r²SCAN+rVV10 run on BiPd2Se(11-22) surface (P-6m2, no. 187) finished: work function = 4.60 eV
r²SCAN run on Pt2BaS3(1 0 3) surface (P41212, no. 92) finished: work function = 4.61 eV
r²SCAN run on TiGaGe (Cmcm), (131) surface finished: work function = 4.16 eV
r²SCAN run on ZnZr3(1 1 2) surface (I4/mmm, no. 139) finished: work function = 4.05 eV
r²SCAN run on CoZr2As(0 1 2) surface (P21/m, no. 11) finished: work function = 3.80 eV
r²SCAN run on Rh5LaSi2(1 0 0) surface (Immm, no. 71) finished: work function = 4.21 eV
RPBE run on Mn6SmGe6(10-11) surface (P6/mmm, no. 191) finished: work function = 4.35 eV
r²SCAN run on MnBe2Si (I-4m2), (110) surface finished: work function = 4.59 eV